Computed values

* Na2PtS2 in Cmc21: r2SCAN average Bader charge of Na 0.86 e, average Bader charge of Pt 0.02 e, average Bader charge of S -0.87 e
* CaCuGe in P63/mmc: r2SCAN average Bader charge of Ca 1.42 e, average Bader charge of Cu -0.46 e, average Bader charge of Ge -0.96 e